At the PET-MAD-S 1.6 (machine-learned potential) level, orthorhombic HfZr5In8 (Cmmm, orthorhombic) shows a bulk modulus B of 81 GPa. At the DFT (PBEsol) level, orthorhombic NbTa7Mo (Imm2, orthorhombic) shows a bulk modulus B of 211 GPa. According to PET-OMAD-S (machine-learned potential), GaAl3AsP2Bi (Cm) has a bulk modulus B of 64 GPa. According to DFT (r2SCAN), hexagonal TiIrGe (P-6m2, hexagonal) has a bulk modulus B of 209 GPa. According to DFT (PBEsol), tetragonal LaPdZnGa2 (I-4m2, tetragonal) has a bulk modulus B of 96 GPa. At the DFT (r2SCAN) level, orthorhombic Ba3Sr5Ca2Zn2 (Imm2, orthorhombic) shows a bulk modulus B of 14 GPa. At the HISS+SOC level, orthorhombic BaLaNO (Pmc21, orthorhombic) shows a bulk modulus B of 50 GPa. At the PET-MAD-S 1.6 (machine-learned potential) level, Cs2K2Mg4Sb3As (I4mm) shows a bulk modulus B of 20 GPa. According to DFT (PBEsol), Al6SbPAs4 (Cm) has a bulk modulus B of 70 GPa. According to PET-OMat-S (machine-learned potential), Ta4TiTl3 (Cmmm) has a bulk modulus B of 136 GPa. At the SevenNet-l3i5 (machine-learned potential) level, cubic BaSrTaNbO6 (F-43m, cubic) shows a bulk modulus B of 170 GPa. At the SevenNet-l3i5 (machine-learned potential) level, tetragonal Co5Pd (P4/mmm, tetragonal) shows a bulk modulus B of 159 GPa. At the MACE-MPA-0 (machine-learned potential) level, monoclinic Y2FeC2 (C2/m, monoclinic) shows a bulk modulus B of 108 GPa. According to DFT (PBEsol), trigonal Ti6Ta2Mo (P-3, trigonal) has a bulk modulus B of 143 GPa. According to PET-MAD-S 1.6 (machine-learned potential), monoclinic Ca8Mg2Rh (C2/m, monoclinic) has a bulk modulus B of 25 GPa. According to DFT (PBEsol), monoclinic Pt10InGa5 (P2/m, monoclinic) has a bulk modulus B of 201 GPa. At the DFT (PBEsol) level, monoclinic Mg2Hg2SeTe3 (Pm, monoclinic) shows a bulk modulus B of 40 GPa. According to PET-OMat-S (machine-learned potential), monoclinic CoRuCu10 (Cm, monoclinic) has a bulk modulus B of 153 GPa. According to PET-MAD-S 1.6 (machine-learned potential), Ag3SF2 (Immm) has a bulk modulus B of 78 GPa. According to HISS, fluorite-type RaF2 has a bulk modulus B of 56 GPa. At the SevenNet-0 (machine-learned potential) level, monoclinic MgZnS2 (Cm, monoclinic) shows a bulk modulus B of 62 GPa. At the DFT (PBEsol) level, triclinic AgSnSiAs3 (P1, triclinic) shows a bulk modulus B of 64 GPa. At the DFT (PBEsol) level, monoclinic Sn2GeSi2 (C2/m, monoclinic) shows a bulk modulus B of 62 GPa. At the DFT (PBEsol) level, tetragonal ThRh2B2C (I4/mmm, tetragonal) shows a bulk modulus B of 237 GPa. According to MACE-MPA-0 (machine-learned potential), orthorhombic Ti2TaP (Cmcm, orthorhombic) has a bulk modulus B of 183 GPa. At the EAM (force field) level, tetragonal AuCu3Al2 (I41/amd, tetragonal) shows a bulk modulus B of 110 GPa. According to DFT (r2SCAN), orthorhombic MgAs2 (Pna21, orthorhombic) has a bulk modulus B of 48 GPa. At the DFT (PBEsol) level, RhCo2Ni (P3m1) shows a bulk modulus B of 246 GPa. According to hybrid DFT (HSE06), orthorhombic PdPtSi2 (Pmn21, orthorhombic) has a bulk modulus B of 183 GPa. According to PET-MAD-S 1.6 (machine-learned potential), orthorhombic Hf2Zr4GaSb2 (Amm2, orthorhombic) has a bulk modulus B of 106 GPa. At the PET-MAD-S 1.6 (machine-learned potential) level, MgYPd (Pnma) shows a bulk modulus B of 64 GPa. At the DFT (PBEsol) level, Y2Rh2Au (P4/mbm) shows a bulk modulus B of 123 GPa.